Pt4BiSb3As4 (R3)
functional: TPSS
average DOS within approximately ±0.4 eV of the Fermi level: 0.168 states/eV per atom

calcium manganese tin selenide Ca<sub>2</sub>MnSnSe<sub>4</sub> (P2/m), neutral tin-on-selenium antisite (next to 3 Ca, 1 Mn and 2 Sn), supercell size: 32 atoms
functional: DFT-r2SCAN
largest on-site spin moment: 4.632 μ_B

Cd2MnSbO6 (C2/m), Hg substituting for Cd, 1 in 8
functional: PBEsol+DMFT
remark: not the ground state
largest long-lived d-shell local moment in the paramagnetic state: 3.905 μ_B
largest instantaneous d-shell magnetic moment: 3.982 μ_B

BaCu<sub>2</sub>Sb<sub>2</sub>Se<sub>6</sub>(010) slab (P-1), slab thickness = 20.4 Å
functional: DFT-r2SCAN
theoretical E<sub>g</sub>^dir: 0.726 eV

barium rhodium germanide BaRhGe<sub>3</sub> (I4mm), (100) surface plane, slab thickness = 9.0 Å
functional: DFT-HSE06
average DOS within approximately ±0.2 eV of the Fermi level: 0.506 states/eV per atom

LiCl, (110) film, about 12 Å thick, with Na for the outermost Li
functional: N12-SX
valence band maximum below the vacuum level: 5.89 eV

orthorhombic PtSi(110) slab, slab thickness = 4.5 Å
functional: DFT-r2SCAN
average nearest-neighbor distance: 2.343 Å
slab thickness between the outermost nuclei: 3.643 Å
shortest interatomic distance: 2.281 Å

intermetallic Pd<sub>4</sub>CuSn(010) slab (C2/m), slab thickness = 17.2 Å
functional: DFT-PBEsol
surface energy per unit area: 1.72 J/m2

intermetallic AuCuNi<sub>3</sub>Sn<sub>2</sub> (Cm)
functional: DFT-PBEsol
average DOS within approximately ±0.2 eV of the Fermi level: 0.610 states/eV per atom
G<sub>H</sub>: 28.47 GPa
Young's modulus (Voigt–Reuss–Hill average): 79.59 GPa
ν (Hill average): 0.398
longitudinal wave velocity of the polycrystalline aggregate: 4.022 km/s
speed of sound (shear waves, polycrystal): 1.659 km/s

Cu<sub>2</sub>ZnSiS<sub>3</sub>Te(010) slab (Cm), slab thickness = 7.5 Å
functional: DFT-r2SCAN
electron affinity: 3.63 eV

intermetallic Co<sub>2</sub>Ni<sub>7</sub>, film with its surfaces parallel to the (11-20) planes, slab thickness ca. 8 Å, Miller indices {211} referred to the underlying cubic lattice
functional: DFT-PBEsol
lattice constant a: 6.001 Å
lattice constant b: 7.347 Å
average nearest-neighbor distance: 2.388 Å
z<sub>max</sub> − z<sub>min</sub> of the atomic positions: 7.546 Å

Zr12N15Br (R3)
functional: rVV10
theoretical largest E<sub>g</sub> near the Fermi energy: 1.256 eV
theoretical electronic gap between occupied and empty levels: 0.000 eV